r²SCAN run on Mg3TiPd4 (space group P4/mmm) finished: colour parameter L* = 81, CIE a* = 0.00, yellowness (b*) = 7, C* = 7
r²SCAN run on Sc4SbS3 (space group P63/mmc, No. 194) finished: colour parameter L* = 70, CIE a* = 7, yellowness (b*) = 16, C* = 17
r²SCAN run on Ca2NiIrSn4 (space group Amm2, No. 38) finished: colour parameter L* = 74, CIE a* = 1, yellowness (b*) = -1, C* = 1
r²SCAN run on Ce2PaO6 (space group P-3m1, No. 164) finished: colour parameter L* = 49, CIE a* = 0.00, yellowness (b*) = -4, C* = 4
r²SCAN run on Mg2PtIn (space group P63/mmc) finished: colour parameter L* = 80, CIE a* = -6, yellowness (b*) = 9, C* = 11
r²SCAN run on U2N3 (space group P-3m1, No. 164) finished: colour parameter L* = 63, CIE a* = -3, yellowness (b*) = -8, C* = 8
r²SCAN run on TaV4Mo5 (space group P4/mmm, No. 123) finished: colour parameter L* = 81, CIE a* = -2, yellowness (b*) = 3, C* = 3
r2SCAN+rVV10 run on CaLa2YSe4 (space group P2/m) finished: colour parameter L* = 54, CIE a* = -2, yellowness (b*) = 30, C* = 30
r²SCAN run on Ba3NiC4 (space group C2/m, No. 12) finished: colour parameter L* = 64, CIE a* = -9, yellowness (b*) = 10, C* = 13
r²SCAN run on NbAu3 (space group P4/mmm, No. 123) finished: colour parameter L* = 81, CIE a* = -2, yellowness (b*) = 16, C* = 17
r²SCAN run on Li2PaCoH8 (space group P2/m, No. 10) finished: colour parameter L* = 43, CIE a* = 1, yellowness (b*) = -12, C* = 12
r²SCAN run on Ta5Rh4Pd (space group P4/mmm) finished: colour parameter L* = 80, CIE a* = -4, yellowness (b*) = 0.00, C* = 4
r²SCAN run on VNi9Zn2 (space group P4/mmm, No. 123) finished: colour parameter L* = 87, CIE a* = 0.00, yellowness (b*) = 2, C* = 3
r²SCAN run on Pt5Sb2 (space group Cmcm, No. 63) finished: colour parameter L* = 80, CIE a* = 1, yellowness (b*) = 3, C* = 3
r²SCAN run on CrRhZnGa (space group F-43m) finished: colour parameter L* = 74, CIE a* = -2, yellowness (b*) = 2, C* = 3
r²SCAN run on LaIrGeSi (space group Cmcm, No. 63) finished: colour parameter L* = 73, CIE a* = 1, yellowness (b*) = 4, C* = 4
r²SCAN run on Y2Pt4AgAl3 (space group P-4m2) finished: colour parameter L* = 80, CIE a* = -1, yellowness (b*) = 16, C* = 16
r²SCAN run on YbPdGe2 (space group Immm, No. 71) finished: colour parameter L* = 77, CIE a* = 1, yellowness (b*) = 5, C* = 5
r²SCAN run on Pd4CuAl (space group Cmmm, No. 65) finished: colour parameter L* = 81, CIE a* = 2, yellowness (b*) = 6, C* = 6
r²SCAN run on NiAu (space group P4/nmm, No. 129) finished: colour parameter L* = 85, CIE a* = 1, yellowness (b*) = 9, C* = 9
r²SCAN run on TiPd12Bi3 (space group P4/mmm, No. 123) finished: colour parameter L* = 84, CIE a* = -1, yellowness (b*) = 2, C* = 2
r2SCAN+rVV10 run on CaZnSb2 (space group Pnma, No. 62) finished: colour parameter L* = 69, CIE a* = 5, yellowness (b*) = -13, C* = 14
r²SCAN run on Ca2Au3Si (space group Pmm2, No. 25) finished: colour parameter L* = 75, CIE a* = 3, yellowness (b*) = 0.00, C* = 3
r²SCAN run on YAuAl3 (space group I4mm, No. 107) finished: colour parameter L* = 81, CIE a* = 0.00, yellowness (b*) = 1, C* = 1